DFT results

low-density a-InGaZnO4 model with ρ = 4.75 g·cm⁻³, O atom (bonded to 1 In and 2 Zn; 3.65 Å from the defect) at interstitial H (charge -1; as H on metal; nearest metals In at 1.8 Å, Ga at 2.8 Å, In at 3.1 Å, In at 3.1 Å and Zn at 3.2 Å) | r²SCAN (remark: not checked against measurements; a learned potential made the glass; usually not the lowest form at this charge; without the cell's charged background, about 0.2 eV higher per unit of positive charge; with the core hole its sign may differ) | initial-state O 1s binding-energy shift (relative to its element's mean in the defect-free film) -0.69 eV | initial-state O 1s binding-energy shift (relative to the same atom without the defect) 0.00 eV
quartz (SiO2) [No. 154], Pd_Si defect, in its lowest form at each charge | HSE (remark: the spin is unsure; the supercell may bias an open shell's anisotropy; not checked against measurements) | transition level above the valence band top at a hydrostatic volume change of -1.5% (0/-1) 2.745 eV | transition level above the valence band top at a hydrostatic volume change of +1.5% (0/-1) 2.643 eV | transition level above the valence band top at -2% biaxial strain in the (001) plane (0/-1) 2.920 eV | transition level above the valence band top at +2% biaxial strain in the (001) plane (0/-1) 2.494 eV | transition level above the valence band top at -1% strain under uniaxial stress along [100] in the most favourable orientation (0/-1) 2.755 eV | transition level above the valence band top at +1% strain under uniaxial stress along [100] in the most favourable orientation (0/-1) 2.668 eV
monoclinic HfO2, Pb_Hf defect, in its lowest form at each charge | HSEsol (remark: not checked against measurements) | lowest principal value of the elastic dipole (positive if it expands the crystal) (charge 0) 3.5 eV | middle principal value of the elastic dipole (positive if it expands the crystal) (charge 0) 5.8 eV | highest principal value of the elastic dipole (positive if it expands the crystal) (charge 0) 7.0 eV
CH3 adsorbed on Mo(110) precovered with 6.2 Br per nm², 1.12 nm² cell | optB88-vdW//rev-vdW-DF2 (remark: the same calculation in rev-vdW-DF2 missed its lab check on clean surfaces) | adsorption energy (negative if bound) -2.23 eV | change in adsorption energy from the clean surface (positive if weaker) 0.35 eV
the gas-phase reaction SiH3(NEt2) + NH3 → SiH2(NH2)(NEt2) + H2 | ωB97M-V//PBE0-D3(BJ) (remark: not checked against measurements; the barrier from the reactants' complex may be much higher) | activation enthalpy at 298 K (one step, from separated reactants) 142.2 kJ/mol | Gibbs energy of activation at 298 K and 1 bar (one step, from separated reactants) 192 kJ/mol | Gibbs energy of activation at 500 K and 1 bar (one step, from separated reactants) 225 kJ/mol | Gibbs energy of activation at 700 K and 1 bar (one step, from separated reactants) 258 kJ/mol
Al(Me-amd)(CH3) adsorbed on Ru(10-11), Me-amd: N,N'-dimethylacetamidinate | rev-vdW-DF2 | C-C bond length within the adsorbate 1.51 Å